formula & space group & system & theory & result \\
\hline
ZrMo2O8 & Pmn21 & Zr 3d core level, reference: zirconium, in space group 194 & DFT (r2SCAN) & core-level binding energy referenced to the VBM 179.61 eV; XPS binding energy shift 0.81 eV; core-level shift in the initial-state approximation -1.47 eV; final-state contribution to the core-level shift 2.28 eV \\
SrCrF4 & I4/mcm, tetragonal & - & r2SCAN+U & √⟨u²⟩ per Cartesian component for Sr at 298 K 0.088 Å; √⟨u²⟩ per Cartesian component for Cr at 298 K 0.096 Å; √⟨u²⟩ per Cartesian component for F at 298 K 0.122 Å \\
Ba2Sb2O7 & Imma, orthorhombic & - & DFT (r2SCAN) & r.m.s. amplitude of vibration of oxygen parallel to the a axis at 298 K 0.080 Å; rms displacement u_rms of O along [010] at T = 298 K 0.087 Å; u_rms,∥c(O, 298 K) 0.084 Å \\
CuTaO3 & C2/m, monoclinic & - & DFT (r2SCAN) & closest Cu–O contact distance 1.79 Å; closest Ta–O contact distance 1.80 Å \\
antiperovskite Mn3SnN & - & - & DFT (r2SCAN) & phonon cutoff frequency 508 1/cm; average phonon frequency ⟨ω⟩ 223 1/cm; Debye temperature from the first moment of the phonon density of states 428 K; largest phonon DOS gap 86 1/cm; zero-point energy correction 41.5 meV/atom; specific heat at constant volume at 298 K 0.373 kJ/(kg K) \\
CsSmMnSe3 & Cmcm, orthorhombic & T = 600 K & r2SCAN+rVV10 & cutoff frequency for 50% of the phonon heat transport 41 1/cm; cutoff frequency for 90% of the phonon heat transport 133 1/cm \\
Mn3SiS2F6 & C2, monoclinic & - & r2SCAN+U and HSE06 & wavenumber ν̃ of the most intense IR line 735 1/cm; infrared intensity IIR of the strongest IR-active phonon 919 km/mol; combined IR intensity of all vibrational modes 4595 km/mol; highest infrared-active longitudinal optical mode frequency 798 1/cm \\
Cs2PtCl4 & P4/mmm, tetragonal & - & r2SCAN+rVV10 & vibrational free energy at 50 K 23 meV/atom; vibrational free energy at 100 K 16 meV/atom; vibrational free energy at 200 K -13 meV/atom; vibrational free energy at 298 K -52 meV/atom; vibrational free energy at 600 K -216 meV/atom; vibrational free energy at 1000 K -494 meV/atom \\